Simulation summary

β-Si3N4 in P63/m, C on N's site next to Ge on Si's site, charge 0, spin 1/2, on the N site with 3 Si at a mean 1.73 Å, about Cs symmetry, nucleus: Ge with 3 N at 1.82 Å and 1 C at 1.86 Å, part of the defect, 1.86 Å from the atom with the most spin | hybrid DFT (HSE06) (remark: the isotropic part lacks core polarization) | smallest-magnitude principal value of the ⁷³Ge hyperfine tensor: 20.3 MHz | ⁷³Ge hyperfine principal value A2 (ordered by magnitude): 21.7 MHz | ⁷³Ge principal hyperfine coupling constant (largest in magnitude): 23.1 MHz
zinc-blende SiGe, boron–vacancy complex (BSi–VSi), an ordered alloy, charge 0, spin 1/2, about Cs symmetry, nucleus: Ge with 4 Si at 2.40 to 2.41 Å, 4.0 Å from the atom with the most spin, mean of 2 alike | hybrid DFT (HSE06) (remark: the isotropic part lacks core polarization) | smallest-magnitude principal value of the ⁷³Ge hyperfine tensor: -7.55 MHz | ⁷³Ge hyperfine principal value A2 (ordered by magnitude): -7.91 MHz | ⁷³Ge principal hyperfine coupling constant (largest in magnitude): -14.2 MHz
diamond-cubic Ge in Fd-3m, vacancy of Ge, at the measured lattice, charge -1, spin 1/2, about Cs symmetry, nucleus: Ge with 4 Ge at 2.45 to 2.47 Å, 4.21 Å from the atom with the most spin | hybrid DFT (HSE06) (remark: probably depends on the cell's size; sensitive to the k-mesh; rough, as it's sensitive to the k-mesh; the isotropic part lacks core polarization) | smallest-magnitude principal value of the ⁷³Ge hyperfine tensor: -7.32 MHz | ⁷³Ge hyperfine principal value A2 (ordered by magnitude): -7.49 MHz | ⁷³Ge principal hyperfine coupling constant (largest in magnitude): -13.8 MHz
diamond cubic Si in Fd-3m, Ge on Si's site next to a vacancy of Si, charge -1, spin 3/2, about C3v symmetry, nucleus: Ge with 3 Si at 2.44 Å, part of the defect, 3.43 Å from the atom with the most spin | hybrid DFT (HSE06) (remark: the ground state is unsure; the isotropic part lacks core polarization) | smallest-magnitude principal value of the ⁷³Ge hyperfine tensor: -91.5 MHz | ⁷³Ge hyperfine principal value A2 (ordered by magnitude): -91.5 MHz | ⁷³Ge principal hyperfine coupling constant (largest in magnitude): -103 MHz
wurtzite GaN in P63mc, Ge on Ga's site next to a vacancy of Ga, charge +1, spin 3/2, about C1 symmetry, nucleus: Ge with 4 N at 1.81 to 1.90 Å, part of the defect, 5.13 Å from the atom with the most spin | hybrid DFT (HSE06) (remark: the ground state is unsure; the isotropic part lacks core polarization) | smallest-magnitude principal value of the ⁷³Ge hyperfine tensor: 0.80 MHz | ⁷³Ge hyperfine principal value A2 (ordered by magnitude): 0.83 MHz | ⁷³Ge principal hyperfine coupling constant (largest in magnitude): 0.85 MHz
rutile GeO2 in P42/mnm, germanium monovacancy (VGe), charge -2, spin 1, about Ci symmetry, nucleus: Ge with 6 O at 1.87 to 1.94 Å, 3.27 Å from the atom with the most spin, mean of 2 alike | hybrid DFT (HSE06) (remark: the isotropic part lacks core polarization) | smallest-magnitude principal value of the ⁷³Ge hyperfine tensor: 0.60 MHz | ⁷³Ge hyperfine principal value A2 (ordered by magnitude): 0.71 MHz | ⁷³Ge principal hyperfine coupling constant (largest in magnitude): 0.73 MHz
α-Al2O3 in R-3c, germanium–vacancy complex (GeAl–VO), charge -2, spin 1/2, about C1 symmetry, nucleus: Ge with 2 O at 2.13 to 2.41 Å and 2 Al at 2.34 to 2.36 Å, part of the defect and with the most spin | hybrid DFT (HSE06) (remark: the isotropic part lacks core polarization) | smallest-magnitude principal value of the ⁷³Ge hyperfine tensor: -392 MHz | ⁷³Ge hyperfine principal value A2 (ordered by magnitude): -395 MHz | ⁷³Ge principal hyperfine coupling constant (largest in magnitude): -476 MHz
4H-SiC, germanium–vacancy complex (GeSi–VC), 4H polytype, charge -1, spin 1/2, on the hexagonal site of C and the hexagonal site of Si, about C1 symmetry, nucleus: Ge with 3 C at 1.99 to 2.02 Å, part of the defect, 2.97 Å from the atom with the most spin | hybrid DFT (HSE06) (remark: the isotropic part lacks core polarization) | smallest-magnitude principal value of the ⁷³Ge hyperfine tensor: -62.8 MHz | ⁷³Ge hyperfine principal value A2 (ordered by magnitude): -63.2 MHz | ⁷³Ge principal hyperfine coupling constant (largest in magnitude): -75.4 MHz
wurtzite AlN in P63mc, germanium dopant on a nitrogen site (GeN), charge +1, spin 1, about Cs symmetry, nucleus: Ge with 4 Al at 2.28 to 2.42 Å, part of the defect and with the most spin | hybrid DFT (HSE06) (remark: the isotropic part lacks core polarization) | smallest-magnitude principal value of the ⁷³Ge hyperfine tensor: -6.61 MHz | ⁷³Ge hyperfine principal value A2 (ordered by magnitude): -7.93 MHz | ⁷³Ge principal hyperfine coupling constant (largest in magnitude): 41.9 MHz
anatase (TiO2), germanium dopant on a titanium site (GeTi), charge +1, spin 1/2, about Cs symmetry, nucleus: Ge with 6 O at 1.83 to 1.97 Å, part of the defect, 1.97 Å from the atom with the most spin | hybrid DFT (HSE06) (remark: the isotropic part lacks core polarization) | smallest-magnitude principal value of the ⁷³Ge hyperfine tensor: 6.46 MHz | ⁷³Ge hyperfine principal value A2 (ordered by magnitude): 6.92 MHz | ⁷³Ge principal hyperfine coupling constant (largest in magnitude): 7.40 MHz